## bare Mo(110) vs. monoclinic ZrO2(-111) hydroxylated to 4.5 nm⁻² bridging OH, initial uptake of MoCl5 after the inhibitor 3-hexyne (100 Pa; a layer with a one-molecule gap in each cell wherever it stays), at 10 Pa precursor
transition-state theory on optB88-vdW//r2SCAN+rVV10 (no better than guessing on published processes) results
remark: r2SCAN+rVV10 missed its lab check on sticking probabilities; first steps on ideal surfaces, not a film's selectivity; this approach missed its lab check on selectivity; uptake on Mo(110) may be too high; uptake on ZrO2 is rough
log10[uptake rate on Mo(110) / uptake rate on ZrO2] at 250 °C: 0.0
log10[uptake rate on Mo(110) / uptake rate on ZrO2] at 400 °C: 0.0
log10[uptake rate on Mo(110) / uptake rate on ZrO2] at 550 °C: 0.0